Simulation summary

We ran r2SCAN on NaCl-type indium arsenide and found that its density is 6.86 g/cm³, its energy above the lowest-energy combination of other phases is 241 meV per atom, its E_coh is 2.78 eV/atom and its DOS(EF) is 0.58 per eV per atom. In the lab, InAs (F-43m) shows a density of 5.66 g/cm³ (given as specific gravity). In the lab, InAs (zinc blende, F-43m) shows a cohesive energy of 549 kJ/mol. We ran r2SCAN on Hf5Si4 (space group P41212) and found that its hyperbolic window width ΔE is 0.00 eV, its CIELAB chroma is 1, its L* is 75, its red–green coordinate a* is -1, its CIELAB yellow-blue coordinate b* is 0.0 and its minimum principal-axis plasma energy ħω_p,min is 1.63 eV. When La2SrTe3 (space group C2/m) is calculated with r²SCAN+rVV10, the total magnetic moment per atom is 0.0 μB per atom. When Cs4P2Se9 (space group C2/c) is calculated with r2SCAN, the compression modulus is 11 GPa. When the (111) face of SnLi2Se3 (space group Cc) is calculated with r2SCAN, the surface energy γ is 0.4 J/m2. We ran a learned potential, quasi-harmonic to first order, on a structure that the potential relaxed and DFT didn't on Nd3Te4 (space group I-43d) and found that its linear thermal expansion coefficient αc at 300 K calculated with a machine learning interatomic potential is 14.6 ppm/K. When ZnAg2SiTe4 (space group I-4) (carriers: electrons) is calculated with HSE06, the HSE06 conduction-band effective mass in the light-mass direction is 0.13 mₑ, the effective mass m* of electrons along the axis of largest mass from the HSE06 hybrid functional is 0.14 mₑ, the assured m*_DOS,e (HSE06) is 0.13 mₑ, the electron complexity factor (HSE06) is 0.9, the assured n-type complexity factor calculated with the HSE06 hybrid functional is 0.9 and the smallest HSE06 direct gap between the first and second conduction bands near the band edge is 0.84 eV. We ran r²SCAN+rVV10 on InCuLu (space group P-62m) and found that its net transport spin polarization along the majority-spin direction is 0.00 %, its Fermi velocity (RMS average) is 6.35 10⁵ m/s, its lowest Drude plasma frequency in any crystal direction is 2.67 eV, its ρ × λ is 19.5 10⁻¹⁶ Ω m², its (ρλ)_min (best transport axis) is 9.5 10⁻¹⁶ Ω m² and its ρλ along the worst axis is 41.7 10⁻¹⁶ Ω m². When Pt2Sr (space group Fd-3m) is calculated with r²SCAN+rVV10, the ΔEf is -0.9 eV/atom. When Sc4Zn3In (space group R-3m) is calculated with r2SCAN, the atomic volume is 19 Å³/atom. When ZrCa2O4 (space group Pbam) (temperature: 300) is calculated with Boltzmann equation in the hybrid HSE06, the HSE06-BTE ⟨κl⟩ at 300 K is 8.40 W/m·K, the LTC in the most thermally resistive direction at 300 K from the phonon Boltzmann equation at the HSE06 level is 6.04 W/m·K, the ratio of maximum to minimum directional lattice thermal conductivity at 300 K from the Boltzmann transport equation with HSE06 is 2.13, the mean relative phonon linewidth at 300 K (BTE, HSE06) is 2.17 % and the κC/(κP + κC) at 300 K (phonon BTE, HSE06) is 5.53 %. We ran DD-r²SCANH with spin-orbit coupling on Ag2InGaSe4 (space group I-4) and found that its DD-r²SCANH Eg(min. direct) − Eg(fundamental) is 0.00 eV.